Within r²SCAN+U, SrV2(AsO4)2F2 (P1) is found to have a bulk modulus of 65 GPa.